Computed values

We ran r²SCAN with HSE06 band edges + a polaron self-interaction correction on an Al atom occupying a Hf lattice site in zircon-type hafnium silicate (remark: a charge may not be stable; the host's gap may be too narrow; the carriers probably lie mostly on the host's atoms; this method missed its lab check) and found that its acceptor ionization energy (-/0) is 1.32 eV and its (-/0) charge transition level below the CBM is 5.92 eV.
When bcc Mo Σ3 (111)[11̄0] symmetric tilt grain boundary containing S solute (1 solute atom per 0.69 nm²) is calculated with r²SCAN (remark: only its sign was checked against measurements), the effect of solute on work of separation, per solute atom, Rice-Wang (positive = cohesion-enhancing, negative = embrittling), ground-state solute site on either fracture surface is -2.03 eV and the areal change in separation energy caused by the solute, for the most favorable site on either fracture surface is -0.47 J m⁻².